DFT results

r2SCAN, of the electrons alone, at long wavelengths predicts that NaBiO3 (Fd-3m) has an optical index n of 2.148 and a birefringence magnitude of 0.000.

r2SCAN, of the electrons alone, at long wavelengths predicts that In2AlF9 (P321) has an optical index n of 1.405 and a birefringence magnitude of 0.004.

r2SCAN, of the electrons alone, at long wavelengths predicts that SrTiSiO5 (C2/c) has an optical index n of 2.033 and a birefringence magnitude of 0.231.

r2SCAN, of the electrons alone, at long wavelengths predicts that NaSnP (P63mc) has an optical index n of 3.000 and a birefringence magnitude of 0.603.

r2SCAN, of the electrons alone gives BSeS (Aea2) an optical index n of 2.836 and a birefringence magnitude of 0.435.

r2SCAN, of the electrons alone, at long wavelengths predicts that Ba3Hf3O6(BO3)2 (P-62m) has an optical index n of 1.910 and a birefringence magnitude of 0.042.

r2SCAN, of the electrons alone, at long wavelengths gives lead monoxide (P4/nmm) an optical index n of 2.356 and a birefringence magnitude of 0.082. Experiment gives it a refractive index of 2.66 (litharge, at 589 nm, anisotropic crystal) and a size of the birefringence of 0.13 (litharge, at 671 nm, ordinary minus extraordinary index, Li light).

PBEsol, of the electrons alone, at long wavelengths gives CsTiF5 (P4/mmm) an optical index n of 1.519 and a birefringence magnitude of 0.002.

r2SCAN, of the electrons alone, at long wavelengths gives magnesium iodate (P21) an optical index n of 1.857 and a birefringence magnitude of 0.108.

r2SCAN, of the electrons alone, at long wavelengths predicts that Co3RhP8 (P1) has an optical index n of 4.635 and a birefringence magnitude of 0.183.

r2SCAN, of the electrons alone, at long wavelengths predicts that sodium metathioantimonite (R-3m) has an optical index n of 2.955 and a birefringence magnitude of 0.958.

r2SCAN, of the electrons alone, at long wavelengths predicts that SrZn2O3 (Cmc21) has an optical index n of 1.944 and a birefringence magnitude of 0.023.

r2SCAN, of the electrons alone, at long wavelengths predicts that SrBi2S4 (R-3m) has an optical index n of 2.816 and a birefringence magnitude of 0.664.

r2SCAN, of the electrons alone, at long wavelengths predicts that potassium iodide (P63/mmc) has an optical index n of 1.516 and a birefringence magnitude of 0.051. Measurements on KI (cubic, Fm-3m) find a refractive index of 1.6581 (at 656 nm).

HSE06, of the electrons alone, at long wavelengths gives rubidium hexafluorohafnate(IV) (P-3m1) an optical index n of 1.422 and a birefringence magnitude of 0.014.

r2SCAN, of the electrons alone, at long wavelengths gives dilithium molybdate (I-42m) an optical index n of 1.678 and a birefringence magnitude of 0.074.

r2SCAN, of the electrons alone predicts that CaBiO2Br (I4mm) has an optical index n of 2.112 and a birefringence magnitude of 0.187.

r2SCAN, of the electrons alone, at long wavelengths predicts that LaMgCuP2 (P3m1) has an optical index n of 3.469 and a birefringence magnitude of 0.038.

r2SCAN, of the electrons alone, at long wavelengths gives BiAl(BO3)2 (R-3c) an optical index n of 1.977 and a birefringence magnitude of 0.095.

r2SCAN, of the electrons alone, at long wavelengths gives KLaBi2O6 (R3) an optical index n of 2.703 and a birefringence magnitude of 0.164.

r2SCAN, of the electrons alone, at long wavelengths gives Ga2TeSe2 (Cc) an optical index n of 2.767 and a birefringence magnitude of 0.095.

r2SCAN, of the electrons alone predicts that Na2LiF3 (C2/m) has an optical index n of 1.366 and a birefringence magnitude of 0.000.

r2SCAN, of the electrons alone, at long wavelengths predicts that sodium triniobate (Cm) has an optical index n of 2.201 and a birefringence magnitude of 0.085.

HSE06, of the electrons alone, at long wavelengths gives CsVTeO6 (C2) an optical index n of 2.043 and a birefringence magnitude of 0.097.